Simulation summary

## CdZnO2 [P3m1], (11-20) surface, 13.5 Å film
PBEsol0 results
electron affinity: 4.43 eV

## SrCu$_2$O$_3$ (100) [Pmmn, No. 59], 4.0 Å slab
PBEsol results
density of states within about 0.2 eV of the Fermi level: 0.563 states/eV per atom

## Na2TaNbO6 [R3]
BLYP results
remark: doubtful: it includes the strain energy of another functional's geometry
energy of formation: -2.68 eV per atom

## barite-type barium selenate (100), 13.7 Å slab
vdW-DF2 results
remark: doubtful: it includes the strain energy of another functional's geometry
surface energy: 0.71 J/m²

## ordered K$_{0.75}$Na$_{0.25}$H [Pm-3m, No. 221]
PBE results
volume: 20.8 Å³ per atom

## Cu3Ti-type Cu$_3$Sn (100), 8.5 Å slab
r2SCAN results
remark: doubtful: it includes the strain energy of another functional's geometry
surface energy: 0.95 J/m²

## NbSnSe$_4$ [P2/m, No. 10]
PBE+D3(BJ) results
energy of formation: -0.53 eV per atom

## GaAlNP (11-20) [R3m, No. 160], 5.1 Å slab
PBEsol results
work function: 4.57 eV

## Ti6SeS5 [P-6m2], neutral N interstitial, 36-atom cell, from the pure elements
PBE results
remark: doubtful: it includes the strain energy of another functional's geometry
defect formation energy: 1.40 eV

## Hf$_3$Ge$_3$N$_4$O$_6$ [Amm2, No. 38]
PBE results
remark: doubtful: it includes the strain energy of another functional's geometry
energy of mixing from Hf3N2O3 and Ge3N2O3 in the Cmcm structure: 90.79 meV/atom

## Ruddlesden–Popper potassium tetrafluoronickelate, K$_{\mathrm{i}}^{×}$, supercell of 28 atoms
revPBE results
remark: doubtful
net spin moment of the cell: 0.065 μB
largest spin moment on one atom: 1.416 μB

## ScIn3Te4 [I-42m], (100) surface, 4.1 Å film
PBEsol results
ionization potential: 4.99 eV

## In2CO [R3m]
r²SCAN+D3(BJ)-ATM results
remark: doubtful
mean Fermi velocity: 3.764 10⁵ m/s

## HgZnSSe [P3m1], (11-20) surface, 8.0 Å film
PBEsol results
surface energy: 0.16 J/m²

## Li$_3$LaCSe (11-20) [P3m1, No. 156], 8.1 Å slab
AM05 results
ionization potential: 2.93 eV

## TiMoSi2, (100) film, about 8 Å thick (on the ordered crystal's own axes), with Hf for the outermost Ti
rev-vdW-DF2 results
work function: 4.23 eV

## BaSrZrPbO$_6$ [F-43m, No. 216]
MACE-MPA-0+D3(BJ) (machine-learned potential) results
remark: doubtful: the cell and its end members may not have kept one structure
energy of mixing from Ba2ZrPbO6 and Sr2ZrPbO6 in the Fm-3m structure: 3.563 meV/atom

## Li2Au5 [C2/m], (100) surface, 14.0 Å film
revPBE+D3(BJ) results
remark: doubtful: it includes the strain energy of another functional's geometry
surface energy: 1.56 J/m²

## vacancy-ordered double perovskite Rb2TiCl6 [Fm-3m], (111) surface, 22.8 Å film
PBEsol results
surface energy: 0.07 J/m²

## ordered AgAl$_{0.25}$In$_{0.75}$Te$_2$ [C2, No. 5]
PBE results
remark: doubtful: the gap is so narrow that the bands may be inverted
mean electron mass: 0.04 electron masses

## ordered YSc$_2$Al$_{0.5}$Ga$_{0.5}$N$_4$ [P1, No. 1]
WC results
remark: doubtful: it includes the strain energy of another functional's geometry
energy of formation: -1.58 eV per atom

## Nb4C3N [Pm-3m]
r2SCAN results
energy of formation: -0.81 eV per atom

## ordered In$_{0.5}$Ga$_{0.5}$P (100) [Pmn2$_1$, No. 31], 4.0 Å slab
LDA results
ionization potential: 5.77 eV

## Co3Cu3Al2 [R-3m], (10-10) surface, 3.5 Å film
PBEsol results
work function: 4.39 eV